Computed values

r2SCAN gives chalcopyrite-type ZnGeP$_{2}$ an E$_{form}$ of -0.29 eV/atom. When it is measured, the formation enthalpy is -96.7 kJ/mol.
HSE06 gives chalcopyrite-type LiPN$_{2}$ an E$_{form}$ of -0.89 eV/atom.
r2SCAN predicts that SrThIr$_{4}$ in F$\bar{4}$3m has an E$_{form}$ of -0.65 eV/atom.
r2SCAN gives AgCuZnSnTe4 in I-4 an E$_{form}$ of -0.26 eV/atom.
PBEsol predicts that MgCoGa in Imma has an E$_{form}$ of -0.23 eV/atom.
r2SCAN predicts that FeCo$_{4}$ in I4/m has an E$_{form}$ of -0.08 eV/atom.
r2SCAN gives B$_{18}$H$_{16}$S$_{2}$ in P2$_{1}$/c an E$_{form}$ of -0.10 eV/atom.
r2SCAN predicts that Sm3Au3Bi4 in I-43d has an E$_{form}$ of -0.82 eV/atom.
r2SCAN gives Sr$_{2}$Cu(SeO$_{3}$)$_{2}$Cl$_{2}$ in P2$_{1}$/c an E$_{form}$ of -1.77 eV/atom.
r²SCAN+rVV10 gives ordered Rb$_{0.5}$K$_{0.5}$S in P$\bar{6}$2m an E$_{form}$ of -1.11 eV/atom.
r²SCAN+rVV10 predicts that Ba4SbAsO in I4mm has an E$_{form}$ of -1.81 eV/atom.
r2SCAN gives BaCaPb in Pnma an E$_{form}$ of -0.79 eV/atom.